Computed values

Formula; Space group; System; Functional; Remark; Result; measured
gas-phase reaction GeF4 + NH3 → GeF3(NH2) + HF; -; -; PBE0-D3(BJ); "not checked against measurements; the barrier from the reactants' complex may be much higher"; "Δ‡H (one step, 298 K, from separated reactants) 28.8 kJ/mol; activation entropy ΔS‡ at 298 K and 1 bar, elementary step, referenced to the isolated reactants -139 J/(mol K)"; -
reaction Rh(cod)(Cp)* + H* → Rh(cod)* + CpH* on Rh(211); -; cod: 1,5-cyclooctadiene; optB88-vdW//rev-vdW-DF2; this method puts whole depositions too far uphill; reaction energy with each species adsorbed separately -1.45 eV; -
a free-standing (-101) film of 8 cation layers cut from monoclinic (P21/c) ZrO2; -; with 1 NH3 taken up on each face per 35 Å² cell; r2SCAN+rVV10; not checked against measurements; "layer-resolved ECoN averaged over both slab faces, cation layer 1 from the surface 5.7; layer-resolved ECoN averaged over both slab faces, cation layer 2 from the surface 6.8; layer-resolved ECoN averaged over both slab faces, cation layer 3 from the surface 6.7; layer-resolved ECoN averaged over both slab faces, cation layer 4 from the surface 6.8"; -
HBr* on Si-terminated C54-TiSi2(111); -; -; detailed balance with unit sticking on rev-vdW-DF2; this method missed its lab check on binding energies; "log10 k_des (s⁻¹) at 200 °C 11.9; log10 k_des (s⁻¹) at 300 °C 12.3; log10 k_des (s⁻¹) at 400 °C 12.5"; -
tetragonal V5Si3; -; -; optB88-vdW//rev-vdW-DF2; -; ΔEf -0.50 eV/atom; formation enthalpy -0.51 eV/atom (298 K)
Be-substituted polar orthorhombic Hf0.5Zr0.5O2 with Be on 3.12% of cation sites and 1.56% of the O sites vacant to compensate it; -; (001) film, 0% biaxial strain, one Zr16Hf15BeO63 SQS; DFT-PBEsol; not checked against measurements; "cell length a 5.237 Å; b lattice parameter 5.033 Å; c-axis lattice parameter 5.073 Å"; -
alpha-Al2O3; R-3c; interstitial H, charge +1, C1 symmetry, local vibrational mode: the highest of 3, mainly a stretch of O-H; DFT-r2SCAN; -; "kinetic energy distribution (KED) fraction for the H atom in the defect 0.94; fractional contribution to the kinetic energy of the mode from one oxygen atom located 1.00 Å from the defect hydrogen 0.06; angle between the c axis and the displacement of the defect H atom 41 deg"; -
fcc Al Σ5(210)[001] symmetric tilt grain boundary with substitutional Pb; -; GB coverage: 1 Pb/(0.18 nm²), loading: tension along the GB normal, T: 0 K, lateral lattice: fixed, bicrystal: 32 sites, min. width: 4.0 Å, GB spacing: 15 Å; RPBE; "not checked against measurements; usually a few % past an instability"; theoretical tensile strength (peak normal stress) 4.4 GPa; -
lithium–gallium neutral-atom pair in isolation; -; lowest electronic state found, relative to the separated-atom limit; scalar-relativistic Hartree-Fock; not checked against measurements; "interatomic potential energy U(r) at r = 0.7 Å 77.38 eV; interatomic potential energy U(r) at r = 0.8 Å 47.86 eV; interatomic potential energy U(r) at r = 0.9 Å 30.88 eV; interatomic potential energy U(r) at r = 1 Å 20.79 eV; interatomic potential energy U(r) at r = 1.1 Å 14.50 eV; interatomic potential energy U(r) at r = 1.2 Å 10.36 eV"; -
Si3N4/Si(111) interface with a nearby nitrogen vacancy; -; at a depth of 1.2 Å in amorphous Si3N4 from interface 2, 3-fold coordinated by Si; DFT-HSE06; "one site in one model; this method missed its lab check"; A_iso(29Si) of the atom with the highest spin population, q = 0 -769.9 MHz; -
polar orthorhombic (Pca21) ZrO2 with Si on 6.25% of the cation sites; -; (001) film, -3% biaxial strain, one Zr30Si2O64 SQS; DFT (LDA); not checked against measurements; "tr(ε^S)/3 (static, relative) 23.0; out-of-plane static relative permittivity of the film, strain-clamped 26.4; mean high-frequency relative permittivity 5.43; low-frequency dielectric constant along [100], the long axis, at constant strain 19.6; constant-strain static dielectric constant, b-axis component 22.9; static dielectric constant along the polar c axis at fixed strain 26.4"; -
the reaction Cu(hfac)2* → Cu(hfac)* + hfac* on Al-terminated θ-CuAl2(001) precovered with 1.1 hfac per nm²; -; 1.83 nm² cell, hfac: hexafluoroacetylacetonate; rev-vdW-DF2; "this method missed its lab check on clean surfaces' barriers; the layer rearranges into a higher form than its reference, and a lower one may exist; only an estimate, as no saddle converged"; "transition-state energy relative to the gas-phase reactant -5.60 eV; change in apparent activation energy relative to the clean surface, both measured from the gas phase 0.20 eV"; -
AlN(10-10) passivated with NH2 on Al and H on N, one on each top-layer atom; -; reaction N-H* + AlMe2Cl → N-AlMeCl* + CH4 (first ligand exchange), 0.93 nm² surface cell; r2SCAN+rVV10; this method missed its lab check on barriers; "forward reaction barrier from the adsorbed state 1.24 eV; ΔETS with reactants at infinite separation as reference -0.58 eV; reverse barrier from the adsorbed products 2.18 eV"; -
bare TiN(100); -; diethyl disulfide adsorbed, 1.16 nm² cell; RPBE//r2SCAN+rVV10; not checked against measurements; molecular adsorption energy (negative if bound) 0.28 eV; -
gold adatom on free-standing single-layer 1T-HfS2; -; -; DFT-HSE06; "depends on the cell's size; such values missed their lab check"; "(0/-) acceptor level above the valence band 2.01 eV; (0/-) acceptor level below the conduction band 0.17 eV; ε(0/-1) − E_vac -5.05 eV"; -
technetium–hafnium neutral-atom pair in isolation; -; lowest electronic state found, relative to the separated-atom limit; scalar-relativistic Hartree-Fock; "not checked against measurements; lacks spin-orbit coupling, which matters here"; "interatomic potential energy U(r) at r = 1.8 Å 4.721 eV; interatomic potential energy U(r) at r = 2 Å 2.200 eV"; -
MeOH adsorbed on bare monoclinic HfO2(-111); -; not dissociated, surface concentration 0.76E14 cm-2; ωB97M-V//r2SCAN+rVV10; -; adsorption energy (negative if bound) -1.52 eV; -
aqueous [RuO3(OH)2]²⁻; -; trigonal bipyramidal, triplet; ωB97M-V/SMD//B3LYP-D4 with 12 explicit outer waters; -; mean total intrinsic atomic orbital (IAO) charge of the outer-shell waters -0.64 e; -
α-quartz SiO2; P3221, No. 154; Mg replacing Si (MgSi), net charge -2 e; DFT-r2SCAN; such values missed their lab check; "initial-state O 1s core-level binding-energy shift relative to the perfect crystal, averaged over 4 atoms 1.9 Å from the defect center -4.05 eV; oxygen 1s initial-state chemical shift in binding energy, referenced to the perfect lattice and averaged over the 2 atoms in the lower-valued of 2 distinct sets lying 3.5 Å from the centre of the defect -1.78 eV; O 1s BE shift vs. defect-free bulk in the initial-state approximation (single atom 3.5 Å from the defect centre, higher-valued of 2 environments at this distance) -1.47 eV; oxygen 1s initial-state chemical shift in binding energy, referenced to the perfect lattice and averaged over the 2 atoms in the lower-valued of 2 distinct sets lying 3.6 Å from the centre of the defect -1.76 eV; O 1s BE shift vs. defect-free bulk in the initial-state approximation (single atom 3.6 Å from the defect centre, higher-valued of 2 environments at this distance) -1.45 eV; initial-state O 1s core-level binding energy shift relative to the pristine crystal for an atom 4.0 Å from the defect center -1.35 eV"; -
perovskite-type SrSnO3; -; (110) thin film at a biaxial misfit strain of 0%, Pnma symmetry, a ≤ b in pseudocubic notation; PBEsol on r2SCAN+rVV10 geometries; "this method missed its lab check; functionals give different space groups"; "electronic dielectric constant along a 4.43; high-frequency relative permittivity ε∞ in the b direction 4.44; ε∞ along c 4.44"; -
a-Ga-Zn-O (cation ratio Ga:Zn = 5:1); -; "H atom (neighbours Ga at 1.62 Å (which has 3 O), Ga at 1.95 Å (3 O); nearest O at 2.70 and 2.72 Å) at an O vacancy holding one H (charge 0; as H on metal; the missing O was bonded to 3 Ga; nearest metals Ga at 1.7 Å, Ga at 2.2 Å, Ga at 2.3 Å, Zn at 3.2 Å and Ga at 3.5 Å)"; LAK on r2SCAN geometries; "not checked against measurements; a learned potential made the glass; this form is never the stable one in HSE06"; "¹H isotropic hyperfine coupling constant 22.5 MHz; ¹H HFCC (smallest-magnitude principal component) 9.8 MHz; ¹H hyperfine interaction along the principal axis of second-strongest coupling 10.3 MHz; ¹H A-tensor principal value (largest by absolute value) 47.3 MHz"; -
CH3NH2 adsorbed on Cu(111); -; -; r2SCAN+rVV10//rev-vdW-DF2; the same calculation in rev-vdW-DF2 missed its lab check; "adsorption energy E_ads (negative = bound) -1.00 eV; formation energy E_f with respect to gaseous CH4, NH3 and H2 0.14 eV"; -
gamma-MoC; P-6m2; r2SCAN structure; LAK; -; average Fermi velocity 6.06 ×10⁵ m/s; -
OH-terminated β-Ga2O3(010) with 5.8 terminal OH/nm² plus 5.8 bridging OH/nm²; -; reaction O-H* + Sn(tBu)(NMe2)3 → O-Sn(tBu)(NMe2)2* + HNMe2 (first ligand exchange), 1.37 nm² surface cell; r2SCAN+rVV10; other bonds change too; product-state bond length of the newly formed Sn–O bond 1.97 Å; -
gas-phase dissociative ionization e⁻ + ZnEt2(NHMe2) → ZnEt2⁺ + HNMe2 + 2 e⁻; -; -; ωB97M-V//ωB97X-D3(BJ); not checked against measurements; thermochemical reaction threshold ΔE(0 K) 8.64 eV; -
low-density non-crystalline InGaZnO4 (mass density 5.53 g/cm³); -; "O atom (bonded to 1 In, 1 Ga and 1 Zn; 3.93 Å from the defect) at an O vacancy holding one H (charge -1; as H on metal; the missing O was bonded to 1 In, 1 Ga and 2 Zn; nearest metals Zn at 1.9 Å, Ga at 1.9 Å, In at 2.3 Å, Zn at 2.4 Å and Ga at 3.5 Å)"; DFT-r2SCAN; "such values missed their lab check; a learned potential made the glass; it may ionize in a larger cell; metals trap two of the electrons, and in HSE06 such forms are almost never as stable as charge +1; the sign means little, as η is near 1"; "¹⁷O quadrupole coupling constant (C_Q) -3.67 MHz; electric-field-gradient (EFG) asymmetry η 0.98"; -
gaseous ScCp2(NHtBu); -; -; PBE0-D3(BJ); -; "dipole moment of the molecule, μ 0.39 D; HOMO energy level -6.02 eV; computed HOMO-LUMO energy gap 4.85 eV; zero-point energy (ZPE) 804.8 kJ/mol; standard-state entropy at 298 K 539 J/(mol K); harmonic ν̃ of the most intense IR band 803 1/cm"; -
MoO(OH)* on Mo(321); -; -; RPBE//rev-vdW-DF2; the same calculation in rev-vdW-DF2 missed its lab check; ΔEf (vs. Mo(s), H2O(g), H2(g)) -2.03 eV; -
gaseous ZnMe(OtBu); -; name: (tert-butoxo)(methyl)zinc; ωB97M-V//ωB97X-D3(BJ); -; "O 2p component of the MO emptied upon vertical ionization 73 %; C 2p component of the MO emptied upon vertical ionization 17 %; root-mean-square orbital radius r_rms of the electron removed by vertical ionization 1.4 Å"; -
reaction HBr + Ga(OH)2(OGa(OH)2(H2O))(H2O) → GaBr(OH)2(H2O) + Ga(OH)3(H2O) in water; -; pure water as a continuum only, non-dissociated solutes at 1 mol/L; LC-ωPBE-D3(BJ)/SMD//B3LYP-D4; checked against only a few measurements; Gibbs free energy change for the reaction at 25 °C -30.4 kJ/mol; -
Si–Si cleavage step in silicon wet etching by aqueous HF with H3O⁺ (cluster model SiH2(SiH3)-SiH3); -; with 3 extra waters treated explicitly, 1 mol L⁻¹ preassembled etchant, direct pathway involving no adduct; r2SCAN-D4/SMD//B3LYP-D4; this method missed its lab check; "Gibbs energy of activation at 25 °C taken as the largest increase from the reactants or any preceding minimum 138.8 kJ/mol; log10(k_Eyring/s⁻¹) per bond at 25 °C with 1 mol/L pre-associated etchant -11.5"; -
amorphous form of HfOF2; -; ligand transfer F* + Hhfac → hfac* + HF, which hands hfac to a top Hf atom (originally bonded to 6 F), 1.39 nm² surface cell; transition-state theory on ωB97M-V//r2SCAN+rVV10; "r2SCAN+rVV10 missed its lab check on barriers; a higher saddle may lie on the way; one site of one small amorphous model; the barrier may be largely the molecule's release from another site; the products lie above the transition state"; "log10(k/s⁻¹) from the adsorbed state at 150 °C -4.0; log10(k/s⁻¹) from the adsorbed state at 250 °C -0.9; log10(k/s⁻¹) from the adsorbed state at 350 °C 1.2"; -